First-principles data

defect chalcopyrite CdIn2Se4 | DFT-PBE | highest zone-centre vibration of the computed cell: 201.0 cm⁻¹
cubic MgO (F-43m, #216) | DFT-PBE | highest zone-centre vibration of the computed cell: 517.6 cm⁻¹
monoclinic Au2I2P3Te (Pm, #6) | PET-OMat-S (machine-learned potential) | highest zone-centre vibration of the computed cell: 417.1 cm⁻¹
monoclinic Li2N4Na2NbSc (Pm, #6) | PET-OMat-S (machine-learned potential) | highest zone-centre vibration of the computed cell: 671.8 cm⁻¹
tetragonal ordered TiCoSb0.5As0.5 (P-4m2, #115) | DFT-PBE | highest zone-centre vibration of the computed cell: 304.8 cm⁻¹ | energy of mixing from TiCoSb and TiCoAs in the F-43m structure: 31.39 meV/atom
orthorhombic ordered In0.5Ga0.5Te (I222, #23) | DFT-PBE | highest zone-centre vibration of the computed cell: 198.4 cm⁻¹
cubic CoRu3Si8 (Pm-3m, #221) | MACE-MPA-0 (machine-learned potential) | highest zone-centre vibration of the computed cell: 352.1 cm⁻¹
MgPbHfTiO6 (R3m) | MACE-MPA-0 (machine-learned potential) | highest zone-centre vibration of the computed cell: 806.0 cm⁻¹
cubic ordered Sc0.75Al0.25N (Pm-3m, #221) | DFT (r2SCAN) | highest zone-centre vibration of the computed cell: 576.8 cm⁻¹ | energy of mixing from ScN and AlN in the Fm-3m structure: 138.0 meV/atom
HfZrSe6, sheet | DFT (r2SCAN) | highest zone-centre vibration of the computed cell: 307.5 cm⁻¹ | energy of mixing from ZrSe3 and HfSe3 as such sheets: 0.332 meV/atom
tetragonal ordered Hf0.5Ti0.5O2 (I-4m2, #119) | DFT (LDA) | highest zone-centre vibration of the computed cell: 875.9 cm⁻¹
monoclinic Al3As2P (Cc, #9) | GFN1-xTB (tight binding) | highest zone-centre vibration of the computed cell: 406.9 cm⁻¹ | energy of mixing from AlP and AlAs in the F-43m structure: -25.39 meV/atom
monoclinic ordered GaAl0.5In0.5O3 (Cm, #8) | DFT-PBEsol | highest zone-centre vibration of the computed cell: 766.3 cm⁻¹ | energy of mixing from GaAlO3 and GaInO3 in the Cm structure: -17.14 meV/atom
cubic ordered LiBr0.25Cl0.75 (Pm-3m, #221) | DFT (r2SCAN) | highest zone-centre vibration of the computed cell: 293.7 cm⁻¹ | energy of mixing from LiCl and LiBr in the Fm-3m structure: 12.58 meV/atom
monoclinic Ge3PbSi2 (Cm, #8) | DFT-PBEsol (remark: doubtful: differences from other cells or methods may come from unequal k-meshes, smearings or other settings) | highest zone-centre vibration of the computed cell: 390.1 cm⁻¹
diamond cubic Si (Fd-3m, #227) | DFT (LDA) | highest zone-centre vibration of the computed cell: 521.1 cm⁻¹